Computed values

perovskite SrZrO$_3$ with 1 Sr replaced by Na and 1 O by F in a supercell of 8 formula units, lowest arrangement found, stress-free, space group Pm by r2SCAN+rVV10 (remark: not checked against measurements) => effective coordination number of Na 5.9, largest displacement of Na from its ideal site 0.11 Å, mean bond length of Zr 2.093 Å, shortest bond of Zr 2.023 Å, effective coordination number of Zr 5.9, largest displacement of Zr from its ideal site 0.10 Å